Calculated properties

Calculations on the (11-20) surface of Cd2ZnS2Te (P3m1) (4.1 Å film) with r²SCAN+D3(BJ) yield an electron affinity of 3.40 eV. Calculations on Ag2S3(1 0 0) (Fdd2) (6.0 Å thick) with DFT-HSE06 yield an electron affinity of 4.42 eV. Calculations on a (1 0 0) slab of Sr2CoWO6 (strontium cobalt tungstate) (I4/m) (8.3 Å thick) with HISS (remark: not the ground state; doubtful: this k-mesh is coarse for a metal) yield an electron affinity of 3.43 eV. With WC, we obtain for the (010) surface of Ga4Se3Te3 (Cm) (6.1 Å film) an electron affinity of 3.83 eV. Calculations on a sheet of PtS6SnTi (Cm) (1 layer thick) with optB86b-vdW yield an electron affinity of 5.42 eV. With HSE06+D3, we obtain for a sheet of CdH3I3S (P1) (1 layer thick) (remark: doubtful) an electron affinity of 2.61 eV. With DFT-HSE06, we obtain for a (1 0 0) slab of SrZnO2 (strontium zincate) (Pnma) (8.7 Å thick) (remark: doubtful: the cells may differ in a second way, such as a distortion that only some of them made, so their differences needn't come from the stated change) an electron affinity of 3.27 eV. With DFT-r2SCAN, we obtain for AgAlBaH6(1 1 0) (F-43m) (10.8 Å thick) an electron affinity of 3.61 eV. Calculations on GaPSbSr2(0 1 0) (P21/m) (8.8 Å thick) with DFT-r2SCAN yield an electron affinity of 3.11 eV. With r²SCAN+D3(BJ), we obtain for a sheet of Hf2ZrTiSe8 (P2) (2 layers) an electron affinity of 5.29 eV. With BLYP, we obtain for the (11-20) surface of BaMnPtO6 (P312) (5.1 Å film) an electron affinity of 5.45 eV. With vdW-DF3-opt2, we obtain for a sheet of Cl2O4Sr (Ccce) (1 layer thick) an electron affinity of 1.89 eV.